dissociative electron capture by gaseous InOBr to give InO + Br⁻
functional: B2GP-PLYP-D3(BJ)//ωB97X-D3(BJ)
remark: not checked against measurements
thermodynamic energy threshold E_thr at 0 K: -0.37 eV

process SiClBr3(g) + e⁻ → SiBr3(g) + Cl⁺(g) + 2e⁻
functional: B2GP-PLYP-D3(BJ)//ωB97X-D3(BJ)
remark: not checked against measurements
thermodynamic energy threshold E_thr at 0 K: 17.30 eV